DFT results

- a free-standing (101) film of 6 cation layers cut from polar orthorhombic (Pca21) HfO2, polar axis c, with 1 × (F⁻ added on the positive face and O replaced by F on the negative face) per 36 Å² cell: r²SCAN+rVV10 (remark: not checked against measurements) effective CN in cation plane 1, counted from the surface toward which the polarization points 5.2, effective CN in cation plane 2, counted from the surface toward which the polarization points 6.7, effective CN in cation plane 3, counted from the surface toward which the polarization points 6.8, effective CN in cation plane 4, counted from the surface toward which the polarization points 6.8, effective CN in cation plane 5, counted from the surface toward which the polarization points 6.6, effective CN in cation plane 6, counted from the surface toward which the polarization points 5.1
- free-standing Hf₀.₅Zr₀.₅O₂ slab (parent phase: polar orthorhombic Pca21, orientation: (100), cation layers: 6), c as the polar axis, Hf layers alternating with Zr layers, each surface carrying 2 adsorbed HF per 26 Å²: r²SCAN+rVV10 (remark: not checked against measurements) effective CN in cation plane 1, counted from the surface toward which the polarization points 6.8, effective CN in cation plane 2, counted from the surface toward which the polarization points 6.8, effective CN in cation plane 3, counted from the surface toward which the polarization points 6.8, effective CN in cation plane 4, counted from the surface toward which the polarization points 6.8, effective CN in cation plane 5, counted from the surface toward which the polarization points 6.8, effective CN in cation plane 6, counted from the surface toward which the polarization points 6.7